PBEsol at r2SCAN's lattice run on 4H-SiC (P63mc), B_C-P_Si, 4H phase, 0 charge state, C_3v configuration finished: interatomic distance d_P–C from the defect P, averaged over 3 adjacent C atoms = 1.834 angstrom, bond length r(B–P) in the defect centre = 1.848 angstrom